When BeSe (space group F-43m, No. 216) (fully relaxed (111)[-1-12] shear deformation) is calculated with r2SCAN, the shortest interatomic distance d(Be–Se) at the highest stress for pairs that were neighbours before straining is 2.15 Å and the largest separation of initially neighbouring beryllium and selenium atoms at the highest stress reached is 2.48 Å.